Compound & Space group & System & Functional & Result \\
\hline
cubic In$_{2}$O$_{3}$ & - & substitutional Sc on the In site ($\mathrm{Sc_{In}}$), charge +1, spin 1/2, on the In site with 6 O at a mean 2.19 Å, about C1 symmetry, nucleus: In with 6 O at 2.13 to 2.30 Å, 4.87 Å from the atom with the most spin & r2SCAN on HSE06 geometries & C$_{Q}$(¹¹⁵In) -92.8 MHz; spin-up minus spin-down electron count in the atom's Voronoi cell 0.000 electrons \\
InGaZnO$_{4}$ & P2/m, no. 10 & N-vacancy pair ($\mathrm{N_{O}}$–$\mathrm{V_{In}}$), Ga and Zn ordered in rows, charge 0, spin 1, on the In site with 6 O at a mean 2.19 Å and the O site with 1 Ga and 3 In at a mean 2.15 Å, about C1 symmetry, nucleus: In with 5 O at 2.10 to 2.24 Å and 1 N at 2.36 Å, 2.36 Å from the atom with the most spin & DFT-HSE06 & C$_{Q}$(¹¹⁵In) 183 MHz; EFG asymmetry parameter η 0.49; spin-up minus spin-down electron count in the atom's Voronoi cell 0.040 electrons; s contribution to the site's PAW-sphere spin magnetisation 0.012 electrons; p-orbital spin population in the atom's PAW sphere 0.019 electrons; integrated d spin density inside the atomic PAW sphere 0.011 electrons \\